Computed values

K3O4Pt (space group P2/c) was studied in r2SCAN, where its mass per unit volume equals 5.05 g/cm^3 and its cohesive energy (E_coh) equals 3.61 eV/atom.
Within r2SCAN, Al4Au3Pd3Zn2(02-1) (space group P1) is found to have a surface energy σ of 1.11 J/m^2.
When SrO (Fm-3m) is measured, the band gap is 5.7 eV. Within GW (G0W0@r²SCAN), NaCl-type strontium oxide (start: r²SCAN) is found to have a calculated electronic band gap of 5.62 eV.
Nb8PbSe7Ta8(001) (space group P4mm) (slab: large) was studied in RPBE (remark: relaxed again to a c axis 27% longer than its try's), where its RPBE adsorption energy of H equals 0.36 eV, its RPBE adsorption energy of N equals -0.58 eV and its RPBE adsorption energy difference E_ads(H) − E_ads(N) equals 0.94 eV.
CoFeGeSiTaW (space group Pmm2) was studied in r2SCAN, where its E_f equals -0.28 eV/atom.
Within HSE06, Al2La3Se7 (space group P3) is found to have a calculated E_g^dir of 1.98 eV and a calculated SOC-corrected band gap of 1.97 eV.
Ir2K6O9 (space group Cm) was studied in r2SCAN (remark: the crystal is unstable), where its ΔE for O2 release equals 0.86 eV per molecule.
C2Sc2V (space group P-3m1) was studied in r2SCAN, where its net spin moment equals 0.00 μ_B/atom.
Within r2SCAN, Mg2N3P(010) (space group Cc) (remark: on (010), next to Mg and N) is found to have an E_a(H2* dissociation, r2SCAN) of 0.34 eV, a DFT-r2SCAN reaction barrier for H2 dissociation starting from the free molecule and clean surface of 0.17 eV, an E_ads(dissociated H2, adjacent fragments, r2SCAN) of 0.10 eV and a r2SCAN transition-state energy for H2 dissociation of 0.17 eV.
Measurements on AgI (P63mc) find a shear modulus of 4.4 GPa (β) and a Young's modulus of 12 GPa (β). iodargyrite (silver iodide) was studied in r²SCAN+rVV10, where its shear modulus of elasticity equals 4 GPa and its elastic modulus (E) equals 12 GPa.
AsCaPd(112) (space group I41md) was studied in r2SCAN, where its molecular H2 adsorption energy (DFT, r2SCAN) equals -0.10 eV.
Within r2SCAN, HfN2Zr (space group R-3m) (nonmagnetic calculation) is found to have a calculated electronic band gap of 0.00 eV.
Within r2SCAN, In4Pt2Th5(310) (space group Pbam) is found to have a WF of 3.51 eV.
Within r²SCAN+rVV10, Cr6Hf4MnO32V (space group Cm) is found to have a mass per unit volume of 4.62 g/cm^3, an energy relative to competing phases of 54 meV/atom and a cohesive energy (E_coh) of 5.67 eV/atom.
A neutral Ca vacancy in Ca3Ir3In (space group Cmcm) was studied in r2SCAN, where its net magnetic moment of the vacancy supercell relative to the pristine supercell equals 0.00 Bohr magnetons.
CrF32Sr3Y8 (space group Cm) was studied in r²SCAN0, where its E_f equals -4.40 eV/atom.
Within HSE06, samarium borate (SmBO3) (space group C2/c) is found to have an E_f of -3.19 eV/atom.
Within r²SCAN+rVV10, Al3In3S8Si (space group P222) (nonmagnetic calculation) is found to have a volume of 23.4 Å³ per atom.
As2Sc3Te (space group I4/mmm) was studied in r2SCAN, where its mass per unit volume equals 5.15 g/cm^3, its energy relative to competing phases equals 90 meV/atom, its cohesive energy (E_coh) equals 4.83 eV/atom and its D(E_F) equals 0.32 per eV per atom.
Co2GeMn2Si (space group P1) was studied in r2SCAN, where its largest atom-resolved magnetic moment equals 3.38 Bohr magnetons, its net magnetization equals 1.34 T, its absolute value of the spin polarization at E_F equals 47 % and its lowest energy among non-FM spin configurations, referenced to FM equals 71 meV per magnetic atom.
Within r²SCAN+U, the neutral oxygen vacancy in Mn8O33Sb16 (space group P1) (O-rich limit) is found to have an E_f of 0.88 eV.
Within r2SCAN, GaNi3(110) (space group Pm-3m) is found to have a WF of 4.34 eV.
Lu3C2 (space group C2/m) was studied in r2SCAN (remark: the magnetic order is undecided), where its largest atom-resolved magnetic moment equals 0.10 Bohr magnetons, its net magnetization equals 0.12 T and its absolute value of the spin polarization at E_F equals 54 %.
Within r2SCAN, YZr2Nb4Ge2Si2 (space group Immm) is found to have a net spin moment of 0.00 μ_B/atom.